DFT results

Within DFT-PBEsol, the band of the O-H stretch of hydrogen-bonded OH bonded to Si (one mode per cell) at the reacting site before the step O-HfCl3* + tBuOH → O-HfCl2(OtBu)* + HCl (earlier: HfCl4 binds at O-H and loses Cl as HCl) on α-cristobalite SiO2(101) with 4.9 single silanols per nm² (1.6 nm² cell) (remark: not checked against measurements) is found to have an infrared intensity (per cell, field normal to the surface) of 140 km/mol.